DFT results

compound & symmetry & functional & result \\
\hline
CdInLa & P-62m & r²SCAN & enthalpy of formation -0.57 eV atom⁻¹ \\
La2IrIn8 & P4/mmm & PBEsol with the coupling to phonons & electronic heat capacity coefficient γel 13.92 mJ/(mol K²) \\